Computed values

Ta₂NbVN₄ in P6̄m2, hexagonal, molybdenum atom occupying a vanadium lattice site (Mo(V)), on 1 of 4 sublattice sites | PET-OMat-S (machine-learned potential) | substitution energy: 1.18 eV
HfTa₂NbN₄ in P3m1, trigonal, neutral tantalum vacancy (V(Ta)) (site 2 of 2), simulation box of 32 atoms | MS-PBEl | density of states within about 0.4 eV of the Fermi level: 0.270 states/eV per atom
Sr₂Ag₃In₄Sn in P4̄m2, tetragonal, neutral tin antisite on the indium site (Sn(In)) (site 1 of 3), simulation box of 30 atoms | r2SCAN | density of states within about 0.4 eV of the Fermi level: 0.368 states/eV per atom
WMo₃SSe₇ in P3m1, trigonal, neutral native selenium interstitial (Seᵢ), simulation box of 36 atoms | GFN1-xTB (tight binding) | computed widest gap near the Fermi level: 0.450 eV | computed gap between filled and empty levels: 0.450 eV
AgAl5 in P3m1, neutral Al interstitial, 48-atom cell, Al-rich | MS1 (remark: doubtful: it includes the strain energy of another functional's geometry) | defect formation energy: 2.28 eV
Rb₂TlFeO₄ in I4̄, tetragonal | rSCAN (remark: not the ground state) | computed band gap: 0.63 eV
Pt₂NiPdS₈ in P1̄, triclinic | HSE06+D3(BJ) | density of states within about 0.4 eV of the Fermi level: 0.170 states/eV per atom | energy of mixing from PtNiS4 and PtPdS4 in the C2/m structure: 2.302 meV/atom
CoPtNi2Si5 in P3m1, (11-20) surface, 7.5 Å film | TASK | density of states within about 0.2 eV of the Fermi level: 0.368 states/eV per atom
Zr₄C₂TeSe in P6̄m2, hexagonal, titanium atom occupying a zirconium lattice site (Ti(Zr)) (site 1 of 2), on 1 of 16 sublattice sites | PET-OMAD-S (machine-learned potential) | substitution energy: 0.63 eV
In₂Ga₅As₆Sb in Cm, monoclinic, neutral hydrogen interstitial (Hᵢ), 42-atom cell, chemical potentials of the pure elements | MACE-MPA-0+D3(BJ) (machine-learned potential) | defect formation energy: 1.11 eV
Cd₅S₃Se₂(100) surface in Immm, orthorhombic, t_film = 7.7 Å | r2SCAN | ionization energy: 5.35 eV
rhombohedral bismuth ferrite, yttrium atom occupying a bismuth lattice site (Y(Bi)), on 1 of 8 sublattice sites | B3LYP | computed widest gap near the Fermi level: 3.504 eV | computed gap between filled and empty levels: 3.504 eV | net spin moment of the cell: 0.000 μB | largest spin moment on one atom: 4.020 μB
Al₄SeS₃Cl₄ in P3m1, trigonal | PET-MAD-S 1.6+D3(BJ) (machine-learned potential) | energy of formation: -1.50 eV/atom
ScAl2Si2 in P-3m1, Mn substituting for Sc, 16.7% Mn | PBEsol (remark: doubtful: the k-mesh, or the interpolation on it, may be too coarse) | density of states within about 0.4 eV of the Fermi level: 0.360 states/eV per atom
Y₅Zn₂Bi in I4/mcm, tetragonal, palladium atom occupying a zinc lattice site (Pd(Zn)), on 1 of 8 sublattice sites | PBEsol | density of states within about 0.4 eV of the Fermi level: 0.940 states/eV per atom
Sc4IrPt2Zn in R-3m | r2SCAN+SOC | density of states within about 0.4 eV of the Fermi level: 0.484 states/eV per atom
TiNb₄C₄ in I4/m, tetragonal, neutral titanium vacancy (V(Ti)), 36-atom cell, chemical potentials of the pure elements | PET-OMat-S (machine-learned potential) | defect formation energy: 3.73 eV
Fe₃PtPd₂Ni₂ in Cm, monoclinic, neutral palladium antisite on the iron site (Pd(Fe)) (next to 2 Fe, 4 Ni, 4 Pd and 2 Pt), simulation box of 32 atoms | mBEEF | density of states within about 0.4 eV of the Fermi level: 0.678 states/eV per atom | spin polarisation near the Fermi level: -57.02 % | net spin moment of the cell: 43.74 μB | largest spin moment on one atom: 3.328 μB
tetragonal Nb₄N₃, iron atom occupying a niobium lattice site (Fe(Nb)) (5-fold site), on 1 of 20 sublattice sites | r2SCAN | substitution energy: 1.94 eV
TiTa₂Ge₆(001) surface in C222, orthorhombic, t_film = 6.7 Å | PBEsol+DMFT | largest lasting moment of a d shell in the paramagnet: 0.187 μB | largest instantaneous moment of a d shell: 1.627 μB | mass enhancement of the quasiparticles: 1.049
Ti5Si4 in P41212, Hf substituting for Ti (14-fold site), 1 in 20 | HSE06 (remark: doubtful: it includes the strain energy of another functional's geometry) | substitution energy: 0.58 eV
GeSiCSn in Pm | HISS | density of states within about 0.4 eV of the Fermi level: 0.080 states/eV per atom
InCu₃Au₄Sn₄(100) surface in C2/m, monoclinic, t_film = 13.2 Å | r2SCAN+SOC | density of states within about 0.2 eV of the Fermi level: 0.340 states/eV per atom
LiCu₃ in Pm3̄m, cubic | LDA (VWN) | density of states within about 0.4 eV of the Fermi level: 0.297 states/eV per atom
LuMoO₄Cl(010) surface in P1̄, triclinic, t_film = 11.9 Å | HSE06 | mean distance to the nearest neighbour: 1.928 Å | distance between the film's outermost nuclei: 12.95 Å | shortest distance between two atoms: 1.725 Å
Cd₂SeTe in Pmn2₁, orthorhombic | PBEsol | computed band gap: 0.38 eV
Mg₂PdAu₈ in C2/m, monoclinic | HSE06 (remark: doubtful: it includes the strain energy of another functional's geometry) | energy of formation: -0.36 eV/atom
NaCrSe₂ in P3̄m1, trigonal, neutral native selenium interstitial (Seᵢ), simulation box of 36 atoms | r2SCAN | largest shift of a host atom: 0.685 Å
SnSi4C in Imm2, (100) surface, 5.4 Å film | PBEsol | work function: 4.92 eV
Sr₂UCoO₆ in Fm3̄m, cubic | PBEsol+U (remark: doubtful) | computed band gap: 0.00 eV
Gd3SbO3 in C2/m, Ba substituting for Gd (site 2 of 3), 16.7% Ba | PBEsol (remark: not the ground state) | density of states within about 0.4 eV of the Fermi level: 0.124 states/eV per atom | spin polarisation near the Fermi level: 2.76 % | net spin moment of the cell: 34.9 μB | largest spin moment on one atom: 6.832 μB
CdAs₂ (cadmium diarsenide) in I4₁22, tetragonal | HSE06 | computed widest gap near the Fermi level: 0.943 eV | computed gap between filled and empty levels: 0.943 eV; vs experimental value: band gap = 1.0 eV (298 K)